## Ag2GeTe3 in Cc, (010) surface, 6.7 Å film
HSEsol+SOC results
calculated smallest direct gap: 0.845 eV

## Ba₂WO₅ in Pnma, sulfur on the oxygen site (site 3 of 4), 1 out of 20
r²SCAN+D3(BJ)-ATM results
substitution energy: 3.13 eV

## Ge2Bi2Se5 in P-3m1
DFT-LDA results
hole mass (harmonic mean over directions): 0.230 m_e
shear modulus (Hill average): 34.84 GPa
Young's modulus (Hill average): 85.82 GPa
elastic constant C11: 110.1 GPa
elastic constant C12: 26.92 GPa

## Ca₃Mg₂Au₃ in P3̄1m, neutral antisite calcium on the gold sublattice, 48-atom supercell
DFT (PBEsol) results
density of states within about 0.4 eV of the Fermi level: 0.552 states/eV per atom

## TaIr in Pmma, manganese on the tantalum site (site 2 of 2), 1 out of 12
r2SCAN meta-GGA results
density of states within about 0.4 eV of the Fermi level: 0.702 states/eV per atom
spin polarisation near the Fermi level: -3.03 %
net spin moment of the cell: 3.151 μB
largest spin moment on one atom: 3.670 μB

## Zr2CoGe in P21/m, (100) surface, 10.1 Å film
r2SCAN meta-GGA results
density of states within about 0.2 eV of the Fermi level: 0.687 states/eV per atom

## Ca₂TiRh₄As₃ in P4̄m2, neutral interstitial rhodium, relative to the pure elements, supercell of 30 atoms
DFT-LDA results
remark: doubtful: it includes the strain energy of another functional's geometry
formation energy: 1.10 eV

## Ag₅SnSe₆ in C2/m
DFT (PBEsol) results
lowest optical phonon at the zone centre (negative if imaginary): 55.49 cm⁻¹

## LaAgF4 in P4/mmm
DFT (PBEsol) results
mean electron effective mass: 0.56 electron masses

## Cd7ZnS6Se2 in P3m1, neutral Se vacancy (next to 4 Cd), 48-atom cell
DD-PBE0 results
calculated widest gap near the Fermi level: 2.327 eV
calculated gap between filled and empty levels: 2.327 eV

## Ti₃Se₄ in P6₃/m, tungsten on the titanium site, 1 out of 12
r²SCAN+SOC results
remark: doubtful: the average over energy may be far from the value at the Fermi level itself, and can even change the other way
density of states within about 0.4 eV of the Fermi level: 0.595 states/eV per atom

## NaLi₂InF₆ in R3, neutral lithium vacancy (site 2 of 2), relative to the pure elements, supercell of 40 atoms
HSE06 hybrid DFT results
remark: doubtful: it includes the strain energy of another functional's geometry
formation energy: 8.31 eV

## (010)-oriented SnHgS₂ surface in P1̄, 10.4 Å thick layer
r2SCAN meta-GGA results
mean distance to the nearest neighbour: 2.639 Å
distance between the film's outermost nuclei: 10.03 Å
shortest distance between two atoms: 2.444 Å

## SrAl₂TiO₆ in C2/c
DFT-LDA results
remark: doubtful: it includes the strain energy of another functional's geometry
formation energy: -3.32 eV per atom

## pyrite-type lead dioxide, scandium on the lead site, 1 out of 8
vdW-DF-cx results
remark: doubtful
net spin moment of the cell: 0.000 μB
largest spin moment on one atom: 0.000 μB

## LiBa₂PtO₆ in Fm3̄m, neutral lithium vacancy, 40-atom supercell
DFT (PBEsol) results
density of states within about 0.4 eV of the Fermi level: 0.729 states/eV per atom

## YCo2Ge2 in P4/nmm
SG4 results
density of states within about 0.2 eV of the Fermi level: 0.771 states/eV per atom

## TaMoS₄ in Pc, free-standing 2D crystal, 2L
DFT-LDA results
work function: 6.24 eV

## HfZrNbS6 in P312, sheet, 2 layers
HSEsol results
calculated band gap: 0.00 eV

## SrHOI in P6₃mc
r2SCAN meta-GGA results
volume: 22.8 Å³ per atom

## TiPd₁₂Sn₃ in P4/mmm, gallium on the tin site (site 2 of 2), 1 out of 6
DFT (PBEsol) results
substitution energy: 0.15 eV

## Ta₂WCu, (110) slab, ~9 Å thick, outermost Cu replaced by Ag
HSE06 hybrid DFT results
work function: 5.01 eV

## LiTiIrSi in F-43m, Mg substituting for Li, 1 in 16
HSE06 hybrid DFT results
remark: doubtful
net spin moment of the cell: 0.250 μB
largest spin moment on one atom: 0.028 μB

## WMoS₃Se in P2/m, free-standing 2D crystal, 1L
rev-vdW-DF2 results
remark: doubtful
ionization potential: 5.66 eV

## Fe4Pd4Ni in I4/mmm, (110) surface, 11.4 Å film
DFT (PBEsol) results
surface energy: 2.37 J/m²

## NbCoAs in Pnma, (010) surface, 7.4 Å film
DFT (PBEsol) results
density of states within about 0.2 eV of the Fermi level: 1.027 states/eV per atom

## In5GaAl2N4P4 in Pm
r2SCAN meta-GGA results
energy of mixing from Ga3AlN2P2 and In3AlN2P2 in the R3m structure: -41.18 meV/atom

## Hf₂Ge in I4/mcm, lithium on the germanium site, 1 out of 8
r²SCAN+SOC results
remark: doubtful: it includes the strain energy of another functional's geometry
substitution energy: 3.05 eV

## (100)-oriented YPt₃As surface in I4mm, 4.0 Å thick layer
HSE06 hybrid DFT results
calculated band gap: 0.00 eV

## TiSn₂S₆ in P3̄1m, free-standing 2D crystal, 2L
v2-sregTM results
electron affinity: 6.22 eV

## IrNiCuGa3 in P4mm
v2-sregTM results
density of states within about 0.4 eV of the Fermi level: 0.315 states/eV per atom

## (100)-oriented Cs₂MgBr₄ surface in I4/mmm, 10.7 Å thick layer
r2SCAN meta-GGA results
surface energy: 0.17 J/m²